Calculated properties

formula & space group & system & theory & remark & surface energy σ [J m⁻²] \\
\hline
Au6Cu7 & R-3m & (10-11) surface, 12.6 Å film & DFT-HSE06 & doubtful: it includes the strain energy of another functional's geometry & 1.03 \\